Crystal	Symmetry	System	Functional	Remark	Result
t-PbZr₀.₅Ti₀.₅O₃(001) (space group P4mm) between Co-terminated CoAl(001) electrodes in short circuit	-	17 cation planes thick, ending in (Zr,Ti)O2, ordered alloy, CsCl-type CoAl strained to fit the film, abrupt single-domain model, planes counted from the interface that the polarization points away from	r2SCAN+rVV10	not checked against measurements	average Bader charge of the cations in cation plane 13 2.46 e; average Bader charge of the cations in cation plane 14 1.40 e; average Bader charge of the cations in cation plane 15 2.46 e; average Bader charge of the cations in cation plane 16 1.39 e; average Bader charge of the cations in cation plane 17 2.10 e
bare CoSi2(111), ending in a Si-Co-Si trilayer	-	ordered monolayer of the amine C12H27N (R-NH2 → RNH2*, R = dodecyl), 5.47 molecules per nm², 2 per cell	rev-vdW-DF2	not every molecule is bonded to the surface	number of tail bonds in the gauche conformation 0 per cell; mean number of adsorbate–substrate bonds 0.5 per molecule; N(molecule)–Si(surface) bond length 1.97 Å
β-Si3N4(0001) with 6.0 NH2 and 6.0 NH per nm²	-	reaction N-H* + ZrCp(NMe2)3 → N-Zr(NMe2)3* + CpH (first ligand exchange), 1.50 nm² cell	r2SCAN+rVV10	-	length of the new zirconium–nitrogen bond in the reaction product 2.07 Å
single Ti atom adsorbed on a free-standing 2H-MoS₂ monolayer at +2% biaxial strain	-	-	HSE06 hybrid DFT	-	highest thermodynamically stable charge state 2 e; lowest stable charge state 0.00 e
amorphous InGaZnO_x (In/Ga/Zn molar ratio 2/3/1)	-	In atom (bonded to 5 O; to 4 O without the defect; 2.58 Å from the defect) at an O vacancy holding two H (charge +2; as one H on metal and a hydroxyl; the missing O was bonded to 1 In and 2 Ga; nearest metals Ga at 1.9 Å, In at 1.9 Å, Ga at 3.1 Å, Ga at 3.2 Å and Ga at 3.6 Å)	r2SCAN meta-GGA	not checked against measurements; a learned potential made the glass; includes a lasting rearrangement of the glass; without the cell's charged background, about 0.2 eV higher per unit of positive charge; with the core hole its sign may differ	initial-state In 1s binding energy relative to the average for indium in the defect-free film 0.06 eV; initial-state ΔBE(In 1s) vs. the same atom without the defect -0.23 eV
one O atom on free-standing monolayer 1H-MoS2 with one S vacancy in the upper face	-	-	HSE06-D3(BJ) on r2SCAN+rVV10 geometries	r2SCAN+rVV10 missed the one such barrier measured; bonds of the sheet break open; the guest pulls one of the sheet's atoms from its place; assumes that the spin changes freely; partly strain, at r2SCAN+rVV10's lattice constant	above-to-below crossing barrier from the landing site 6.39 eV; barrier to pass through the sheet from where it lands, from below 2.92 eV
4H-SiC	-	complex formed by substitutional boron on the carbon site and substitutional sulfur on the carbon site (B_C–S_C), 4H polytype, charge -1, on the C site with 4 Si at 1.88 to 1.90 Å and the C site with 4 Si at 1.89 Å, atom: B with 4 Si at 1.87 to 1.92 Å, part of the defect	PBEsol ΔSCF on r2SCAN geometries	such values missed their lab check, which had only other elements	B 1s core-level binding energy shift relative to substitutional B on the Si site in charge state -1 -3.35 eV
W(110) with one threefold-site O atom per two top-layer W atoms (2×1 periodicity)	-	Mo atom (in ClMoO2; bonded to 2 O and Cl, and to 2 W of the surface) of reacted MoO2Cl2 (split into ClMoO2 (on W) and Cl (on W)), coverage 0.88 per nm²	r2SCAN on r2SCAN+rVV10 geometries	other products may be lower	net Bader charge of the molybdenum atom in the ground state 1.60 e; Bader charge on core-ionised Mo, counting the hole's positive charge 1.22 e; Bader electron gain ΔN of the adsorbate in response to core ionization (overestimates the transferred charge) 1.18
AlCl₄* → AlCl₃* + Cl* on Al/Cu-terminated θ-CuAl₂(101)	-	-	optB88-vdW//rev-vdW-DF2	the same calculation in rev-vdW-DF2 missed its lab check	activation energy from the adsorbed reactant 0.12 eV
α-cristobalite SiO2(101) with 4.9 single silanols per nm²	-	reaction O-H* + ZrCp(NMe2)3 → O-Zr(NMe2)3* + CpH (first ligand exchange), 1.63 nm² cell	HSE06-D3(BJ)//r2SCAN+rVV10	r2SCAN+rVV10 missed its lab check on barriers; a barrierless path may exist; a higher saddle may lie on the way; includes a rearrangement after desorption	effective activation barrier E_eff (maximum height of any state above any preceding state, desorption included) 0.94 eV
uncovered (0001) surface of the hexagonal phase of La₂O₃	-	ordered monolayer of the carboxylic acid C19H38O2 (R-COOH → RCOO* + H*, R = octadecyl, H* on a surface anion), 3.74 molecules per nm², 2 per cell	rev-vdW-DF2	this kind of calculation missed its lab check; such changes were mostly too negative; includes a rearrangement of the surface	surface-dipole contribution to the work function change on coating (vacuum-level step, no band bending) -0.98 eV
alpha-Al₂O₃	R3̄c, #167	complex formed by substitutional silicon on the aluminum site and an oxygen interstitial (Si_Al–Oᵢ), charge 0, spin 1/2, about C1 symmetry, nucleus: O with 3 Al at 1.85 to 2.16 Å and 2 O at 1.89 to 2.08 Å, part of the defect and with the most spin	HSE06 hybrid DFT	this charge is never the stable one	a_iso(¹⁷O) -74.1 MHz; axial component of the ¹⁷O hyperfine tensor, (A∥ − A_iso)/2 -85.8 MHz; electric quadrupole interaction constant eQV_zz/h of O-17 -7.21 MHz; EFG asymmetry parameter η 0.47; Voronoi atomic spin population ρ 0.486 electrons; l = 0 projected spin population in the atom's PAW sphere 0.012 electrons
a-Al₂O₃ on a-InGaZnO₄	-	Zn atom (bonded to 4 O at 1.95 to 2.17 Å and 1 F at 2.11 Å; bonded to the added F; 4.0 Å into the amorphous InGaZnO4 from the interface) at Sn on Ga's site with added F (charge 0; 2.8 Å into the amorphous InGaZnO4 from the interface) in a stack	PBEsol ΔSCF on HSE06 geometries	atoms' shifts narrowly missed their lab check; one small model of the interface; includes a wider rearrangement of the stack	ΔBE(Zn 2p) vs. the interior mean of defect-free amorphous InGaZnO₄ -0.31 eV; initial-state component of the Zn 2p binding-energy shift, referenced to the average peak position inside the pristine a-InGaZnO₄ -0.49 eV; final-state shift ΔE_FS(Zn 2p) vs. the mean line inside a-InGaZnO₄ without the defect 0.18 eV
TiSi₂O₆ glass	-	reaction Ti-O + NH3 → Ti-NH2 + H-O of one molecule with one Ti-O bond, at one 1.93 Å bond picked as typical, with the attacked Ti bonded to 5 O, and the leaving O to 3 Ti at angles of 92° and 128° to the bond	r2SCAN on r2SCAN+rVV10 geometries	not checked against measurements; a learned potential made the glass; other bonds change too; the search is unsure in glasses with a metal	energy of the pre-reaction complex relative to the gas-phase molecule and the bare glass -0.97 eV
beta-Ga₂O₃	C2/m, #12	complex formed by substitutional hafnium on the gallium site and the gallium vacancy (Hf_Ga–V_Ga), charge -1, spin 1/2, on the Ga site with 4 O at a mean 1.84 Å and the Ga site with 4 O at a mean 1.84 Å, about Cs symmetry, nucleus: O with 3 Ga at 1.86 to 2.04 Å, 2.73 Å from the atom with the most spin, mean of 2 alike	HSE06 hybrid DFT	this charge is never the stable one	a_iso(¹⁷O) -3.35 MHz; axial component of the ¹⁷O hyperfine tensor, (A∥ − A_iso)/2 -5.10 MHz; electric quadrupole interaction constant eQV_zz/h of O-17 -2.50 MHz; EFG asymmetry parameter η 0.44; Voronoi atomic spin population ρ 0.026 electrons; l = 0 projected spin population in the atom's PAW sphere 0.001 electrons
a-GaZnO (Ga:Zn = 1:1)	-	O atom (of a hydroxyl; neighbours Zn at 1.92 Å (which has 4 O), Zn at 2.11 Å (4 O), Zn at 2.21 Å (4 O); H at 0.976 Å; 0.98 Å from the defect) at interstitial H (charge +1; as a hydroxyl; nearest metals Zn at 2.4 Å, Zn at 2.4 Å, Zn at 2.4 Å, Zn at 2.7 Å and Ga at 2.7 Å)	r2SCAN with half a core hole	such values missed their lab check; a learned potential made the glass	defect-induced shift of the same atom's O K-edge onset 2.08 eV; O K-edge NEXAFS centroid shift referenced to the same atom without the defect 1.45 eV
GeAsSe	Pnna, #52	substitutional bismuth on the selenium site (Bi_Se), in the growth that favours it most, with chemical potentials relative to the elements of -0.35 eV for Bi and -0.5 eV for Se	r2SCAN+rVV10 with HSE06 band edges	not converged with the cell's size; the defect may not keep this charge in a larger cell; an unsure finite-size correction; not checked against measurements	E_form at the VBM (q = +4) 1.31 eV
Ag atom inserted into amorphous In₂O₃	-	Fermi level at mid-gap	PBEsol on r2SCAN geometries	not checked against measurements; a learned potential made the glass	most stable charge state 2 e
GeS₂ glass	-	reaction Ge-S + H2 → Ge-H + H-S of one molecule with one Ge-S bond, at one 2.14 Å bond picked for a low product, with the attacked Ge bonded to 3 S, and the leaving S to 2 Ge at an angle of 104° to the bond	r2SCAN+rVV10	barely checked against measurements; a learned potential made the glass; probably about 0.2 eV too low, to judge by coupled cluster on molecules; the attacked bond doesn't fully break	saddle-point energy (isolated molecule + pristine glass taken as zero) 1.14 eV; activation energy E_a from the lowest-energy pre-reaction state at the bond 1.23 eV
amorphous In-Ga-Zn oxide (In:Ga:Zn = 1:2:1)	-	Zn atom (bonded to 4 O; 2.82 Å from the defect) at an O vacancy holding two H (charge 0; as two H on metals; the missing O was bonded to 2 Ga and 1 Zn; nearest metals Zn at 1.7 Å, Ga at 1.9 Å, Ga at 2.1 Å, Ga at 3.1 Å and Zn at 3.3 Å)	HSE06 on r2SCAN geometries	such values missed their lab check; a learned potential made the glass	QCC C_Q for Zn-67 19.2 MHz
fourth transition state in the aqueous cleavage of the Si-C bond of SiF3-C(SiH3)3 (a cluster model of SiC or SiCO) by HF2⁻	-	3 further explicit waters, etchant at 1 mol/L, associative path; at this point: 2 H transfers	ωB97M-V/SMD//B3LYP-D4	-	central Si atomic charge (IAO) 2.10 e; charge of the departing C atom in the intrinsic atomic orbital basis -1.56 e
single Si vacancy in the near-interface region of Al₂O₃ on (001)-oriented Si	-	8.6 Å into the Si from interface 2, the lower (001) face of Si against Al2O3, at a site bonded to 4 Si	TASK	one site in one model; one charge is only metastable; a nearby site is lower; a lower state of another sort isn't counted; the same calculation in HSE06 missed its lab check	+2/+1 trap level above the silicon valence band edge -0.58 eV
the gas-phase dissociation Y(NH2)(OEt)2 → Y(OEt)2 + NH2	-	-	ωB97M-V//ωB97X-D3(BJ)	not checked against measurements	dissociation energy at 0 K 4.10 eV
HfZrO₄	Pc, #7	complex formed by substitutional aluminum on the zirconium site and substitutional fluorine on the oxygen site (Al_Zr–F_O), an ordered alloy, in its lowest form at each charge	HSE06 hybrid DFT	not checked against measurements	ΔE_f (q = 0) at a hydrostatic volume change ΔV/V_0 = -1.5% -44 meV; ΔE_f (q = 0) at a hydrostatic volume change ΔV/V_0 = +1.5% 24 meV; E_form(ε_biax = -2%) − E_form(ε_biax = 0), (001) plane, q = 0 -137 meV; E_form(ε_biax = +2%) − E_form(ε_biax = 0), (001) plane, q = 0 -24 meV; change in defect formation energy at -1% strain under uniaxial stress along [100], charge state 0 24 meV; change in defect formation energy at +1% strain under uniaxial stress along [100], charge state 0 -40 meV